First-principles data

hexagonal tungsten diselenide (0001)/tetragonal AlInP2(112) [zincblende (110)] junction by r²SCAN+rVV10 => separation work 0.270 J/m^2, shortest distance across the interface 3.39 Å, interfacial dipole energy -0.115 eV
cubic rubidium fluoride (100)/tetragonal BST50(110) [perovskite (100)] junction by r²SCAN+rVV10 => separation work 1.71 J/m^2, shortest distance across the interface 2.07 Å, interfacial dipole energy -2.65 eV
trigonal tin disulfide (0001)/cubic SnF3(100) junction, fit 2 by r²SCAN+rVV10 => separation work 0.153 J/m^2, shortest distance across the interface 2.81 Å, interfacial dipole energy -0.119 eV
cubic magnesium sulfide (100)/orthorhombic Si2CN4(100) junction by r²SCAN+rVV10 => separation work 0.676 J/m^2, shortest distance across the interface 2.02 Å, interfacial dipole energy -1.53 eV
MAX-phase Ti2AlN(10-10)/tetragonal tin dioxide (100) junction, fit 2 by r²SCAN+rVV10 (remark: this method failed a lab check: work of separation) => separation work 2.32 J/m^2
Pna21 MgSiN2(120) on P63mc AlN(10-10), fit 2 by r²SCAN+rVV10 => separation work 4.81 J/m^2, shortest distance across the interface 1.78 Å, interfacial dipole energy -0.348 eV
F-43m LiZnP(110) on P-43m Cu3NbSe4(110) by r²SCAN+rVV10 => separation work 0.880 J/m^2, shortest distance across the interface 2.22 Å, interfacial dipole energy -0.235 eV
cubic BaMoO3(100)/tetragonal lanthanum copper oxyselenide (102) junction by r²SCAN+rVV10 (remark: this method failed a lab check: work of separation) => separation work 1.54 J/m^2